1. C$_{2}$I$_{4}$O$_{2}$Pt$_{2}$ (C2/c), (010) in-plane biaxial strain of -0.8%: r²SCAN+D3(BJ) lattice constant a 10.58 angstrom, b lattice parameter 9.052 angstrom, c-axis length 12.92 angstrom, mass per unit volume 5.517 g/cm3, mean nearest-neighbor separation 1.879 angstrom, shortest O–X distance (X in the first shell) 1.137 angstrom